- Ta2ZnGa2Al3 (#115): r²SCAN mean Bader charge (Ta) -0.28 e, mean Bader charge (Zn) -0.33 e, mean Bader charge (Ga) -0.72 e, mean Bader charge (Al) 0.78 e
- Sc4TaN5 (#71): r²SCAN mean Bader charge (Sc) 1.83 e, mean Bader charge (Ta) 2.16 e, mean Bader charge (N) -1.89 e
- LaPdPt4 (#187): r²SCAN mean Bader charge (La) 1.79 e, mean Bader charge (Pd) -0.16 e, mean Bader charge (Pt) -0.41 e
- Y4Ru3Ga (#123): r²SCAN mean Bader charge (Y) 1.52 e, mean Bader charge (Ru) -1.66 e, mean Bader charge (Ga) -1.10 e
- LaYCo2Ge4 (#38): r²SCAN mean Bader charge (La) 1.49 e, mean Bader charge (Y) 1.72 e, mean Bader charge (Co) -0.46 e, mean Bader charge (Ge) -0.57 e
- K4CdZnGe2 (C2/m): r²SCAN mean Bader charge (K) 0.73 e, mean Bader charge (Cd) -0.25 e, mean Bader charge (Zn) -0.20 e, mean Bader charge (Ge) -1.23 e
- Ba2MgAg4Zn3 (#115): r²SCAN mean Bader charge (Ba) 1.25 e, mean Bader charge (Mg) 1.29 e, mean Bader charge (Ag) -0.88 e, mean Bader charge (Zn) -0.09 e
- CaMg5Cl12 (#12): r2SCAN+rVV10 mean Bader charge (Ca) 1.58 e, mean Bader charge (Mg) 1.74 e, mean Bader charge (Cl) -0.86 e
- CeAl2CmO6 (Imm2): r2SCAN+U mean Bader charge (Ce) 2.13 e, mean Bader charge (Al) 2.59 e, mean Bader charge (Cm) 2.12 e, mean Bader charge (O) -1.57 e
- BaPd6Au6 (#71): r²SCAN mean Bader charge (Ba) 1.37 e, mean Bader charge (Pd) -0.06 e, mean Bader charge (Au) -0.17 e
- Zr4NiCu (#97): r²SCAN mean Bader charge (Zr) 0.69 e, mean Bader charge (Ni) -1.45 e, mean Bader charge (Cu) -1.33 e
- CuGe2Te4 (#111): r2SCAN+rVV10 mean Bader charge (Cu) 0.18 e, mean Bader charge (Ge) 0.38 e, mean Bader charge (Te) -0.23 e
- Cs2Pt(IO3)6 (R-3): r²SCAN mean Bader charge (Cs) 0.91 e, mean Bader charge (Pt) 1.73 e, mean Bader charge (I) 2.67 e, mean Bader charge (O) -1.09 e
- Y3Au2In3 (#189): r²SCAN mean Bader charge (Y) 1.69 e, mean Bader charge (Au) -1.70 e, mean Bader charge (In) -0.55 e
- Bi2B8O15 (bismuth octaborate) (#2): r²SCAN mean Bader charge (Bi) 2.08 e, mean Bader charge (B) 2.43 e, mean Bader charge (O) -1.57 e
- Rh2In5 (C2/m): r²SCAN mean Bader charge (Rh) -0.93 e, mean Bader charge (In) 0.37 e
- Tl3AmS3 (#11): r2SCAN+rVV10 mean Bader charge (Tl) 0.52 e, mean Bader charge (Am) 1.71 e, mean Bader charge (S) -1.09 e
- Y2NiRh2Si3 (#38): r²SCAN mean Bader charge (Y) 1.76 e, mean Bader charge (Ni) -1.05 e, mean Bader charge (Rh) -1.07 e, mean Bader charge (Si) -0.11 e
- K2PrBr5 (#62): r2SCAN+rVV10 mean Bader charge (K) 0.85 e, mean Bader charge (Pr) 2.06 e, mean Bader charge (Br) -0.75 e
- CoCr2Se3S (Cm): r²SCAN mean Bader charge (Co) 0.87 e, mean Bader charge (Cr) 1.28 e, mean Bader charge (Se) -0.82 e, mean Bader charge (S) -0.95 e
- YbReN3 (C2/c): r²SCAN mean Bader charge (Yb) 1.78 e, mean Bader charge (Re) 2.25 e, mean Bader charge (N) -1.35 e
- BaRhSbO6 (#149): r²SCAN mean Bader charge (Ba) 1.72 e, mean Bader charge (Rh) 1.84 e, mean Bader charge (Sb) 3.00 e, mean Bader charge (O) -1.09 e
- MgHfAs2 (#166): r²SCAN mean Bader charge (Mg) 1.67 e, mean Bader charge (Hf) 1.89 e, mean Bader charge (As) -1.78 e
- MgFeCrO4 (#74): r2SCAN+U mean Bader charge (Mg) 1.75 e, mean Bader charge (Fe) 1.91 e, mean Bader charge (Cr) 1.86 e, mean Bader charge (O) -1.38 e
- Tm2Ru2O7 (Fd-3m): r²SCAN mean Bader charge (Tm) 2.24 e, mean Bader charge (Ru) 1.90 e, mean Bader charge (O) -1.18 e
- Mg4CuAu3 (#166): r²SCAN mean Bader charge (Mg) 1.61 e, mean Bader charge (Cu) -0.86 e, mean Bader charge (Au) -1.85 e
- TiRhPt4 (#12): r²SCAN mean Bader charge (Ti) 1.67 e, mean Bader charge (Rh) 0.03 e, mean Bader charge (Pt) -0.43 e
- Ni2PtCu (I4/mmm): r²SCAN mean Bader charge (Ni) 0.22 e, mean Bader charge (Pt) -0.66 e, mean Bader charge (Cu) 0.22 e
- Eu2AsI (#166): r2SCAN+rVV10 mean Bader charge (Eu) 1.36 e, mean Bader charge (As) -1.87 e, mean Bader charge (I) -0.85 e
- Zr5Ru4Ga (P4/mmm): r²SCAN mean Bader charge (Zr) 1.47 e, mean Bader charge (Ru) -1.56 e, mean Bader charge (Ga) -1.10 e
- CsReBr4 (#61): r2SCAN+rVV10 mean Bader charge (Cs) 0.85 e, mean Bader charge (Re) 1.09 e, mean Bader charge (Br) -0.49 e
- Zn2O(SO4) (C2/m): r²SCAN mean Bader charge (Zn) 1.41 e, mean Bader charge (S) 4.09 e, mean Bader charge (O) -1.38 e